Calculated properties

PdAg₅Sn₂ (space group No. 25), +1% biaxial strain in the (100) plane / PBE / mean in-plane stress (negative in compression): 1.218 GPa
PdAu₄ (space group No. 12), -3% biaxial strain in the (010) plane / PBEsol / mean in-plane stress (negative in compression): -3.900 GPa
Cd₆Se₅Te (space group No. 8), +2.25% biaxial strain in the (010) plane, other dimensions held / r2SCAN / mean in-plane stress (negative in compression): 2.266 GPa
K₂PtC₂ (space group No. 164), +1.5% biaxial strain in the (11-20) plane / PBEsol / mean in-plane stress (negative in compression): 2.792 GPa
HfSiSe (hafnium silicon selenide) (space group No. 129), +1% biaxial strain in the (001) plane / r2SCAN / mean in-plane stress (negative in compression): 2.076 GPa
D019 YAl3 (space group P63/mmc), -3.6% biaxial strain in the (0001) plane / RPBE / mean in-plane stress (negative in compression): -4.300 GPa
In₃AlO₆ (space group No. 146), +2% biaxial strain in the (10-10) plane, other dimensions held / LDA / mean in-plane stress (negative in compression): 7.689 GPa
LaYAl₂O₆ (space group No. 155), -2% biaxial strain in the (10-10) plane / PBEsol / mean in-plane stress (negative in compression): -8.654 GPa